{"formula": "orthorhombic NaKCl2", "sg": "Imma, no. 74", "xc": "DFT-r2SCAN", "electronic part of the relative permittivity (εel)": 2.32, "lowest Γ-point optical vibrational wavenumber [cm⁻¹]": 46, "highest Γ-point phonon frequency including LO–TO splitting [cm⁻¹]": 243, "frequency of Na vibrating in phase with its periodic images [cm⁻¹]": 119}
{"formula": "cubic MoSBr", "sg": "F-43m, no. 216", "xc": "DFT-r2SCAN", "electronic part of the relative permittivity (εel)": 7.54, "lowest Γ-point optical vibrational wavenumber [cm⁻¹]": 109, "highest Γ-point phonon frequency including LO–TO splitting [cm⁻¹]": 467, "dielectric factor 1/ε∞ − 1/ε0 in the Fröhlich coupling": 0.0113}
{"formula": "cubic K2HfF6 (potassium hexafluorohafnate)", "sg": "Fm-3m, no. 225", "xc": "DFT-HSE06", "electronic part of the relative permittivity (εel)": 1.86, "lowest Γ-point optical vibrational wavenumber [cm⁻¹]": -89, "highest Γ-point phonon frequency including LO–TO splitting [cm⁻¹]": 602}
{"formula": "trigonal ZnPbTe2", "sg": "P3m1, no. 156", "xc": "DFT-r2SCAN", "electronic part of the relative permittivity (εel)": 11.20}
{"formula": "tetragonal Li5NaSb2", "sg": "P4/mmm, no. 123", "xc": "DFT-r2SCAN", "electronic part of the relative permittivity (εel)": 8.23, "lowest Γ-point optical vibrational wavenumber [cm⁻¹]": 63, "highest Γ-point phonon frequency including LO–TO splitting [cm⁻¹]": 379, "mean infrared-active phonon frequency [cm⁻¹]": 90}
{"formula": "orthorhombic Y2(SO4)3 (yttrium sulfate)", "sg": "Pbcn, no. 60", "xc": "DFT-r2SCAN", "electronic part of the relative permittivity (εel)": 2.40, "lowest Γ-point optical vibrational wavenumber [cm⁻¹]": 10, "highest Γ-point phonon frequency including LO–TO splitting [cm⁻¹]": 1274}
{"formula": "monoclinic AlNaBrCl3", "sg": "Cm, no. 8", "xc": "DFT-r2SCAN", "electronic part of the relative permittivity (εel)": 2.59}
{"formula": "KAlO2", "sg": "Pbca", "xc": "DFT-r2SCAN", "electronic part of the relative permittivity (εel)": 2.59, "lowest optical phonon frequency [cm⁻¹]": 25, "highest Γ-point phonon frequency including LO–TO splitting [cm⁻¹]": 932, "frequency of K vibrating in phase with its periodic images [cm⁻¹]": 142}